First-principles data

According to DFT (r2SCAN), Ti incorporated on the Hf sublattice (Ti_Hf) in monoclinic hafnium(IV) oxide (net spin moment: 1 μB for charge -1, 2 μB for charge -2) (remark: such values missed their lab check) has a relaxation energy in charge state -1, from the equilibrium geometry of charge state -2 of 0.74 eV, a Huang-Rhys parameter for charge state -1, from the relaxed geometry of charge state -2 of 13, an effective phonon energy at charge -1, -1/-2 configuration coordinate of 49 meV and an effective phonon energy at charge -2, -1/-2 configuration coordinate of 42 meV.
According to scalar-relativistic MP2, a pair of neutral Te and Tl atoms in vacuum (most stable electronic state found, E = 0 for the dissociated atoms) (remark: not checked against measurements; lacks spin-orbit coupling, which matters here) has an energy relative to the separated atoms at R = 1.2 Å of 149.1 eV, an energy relative to the separated atoms at R = 1.3 Å of 96.23 eV, an energy relative to the separated atoms at R = 1.4 Å of 62.40 eV, an energy relative to the separated atoms at R = 1.5 Å of 40.42 eV, an energy relative to the separated atoms at R = 1.6 Å of 25.93 eV and an energy relative to the separated atoms at R = 1.8 Å of 9.766 eV.
According to HSE06 on r²SCAN geometries, an O vacancy holding one H (charge 0; as H on metal; the missing O was bonded to 3 Zn; nearest metals Zn at 1.6 Å, Zn at 1.7 Å, Zn at 2.8 Å, Zn at 3.1 Å and In at 3.2 Å) in a-InZnO (In:Zn = 1:2) (remark: not checked against measurements; a learned potential made the glass; this form is never the stable one in HSE06) has an In, Ga and H hyperfine-induced ESR width (SD of the full spectrum about its centre) of 213.8 mT, an rms EPR linewidth ΔB_rms (whole pattern, In, Ga and H hyperfine structure, top-contributing nucleus left out) of 5.3 mT and a normalized participation ratio of the spin density (~160-atom cell) of 0.046.
At the ωB97X-D3(BJ) level, gaseous ZnMe⁺ (singlet, cation of: methylzinc) shows a Zn-C internuclear distance of 1.968 Å.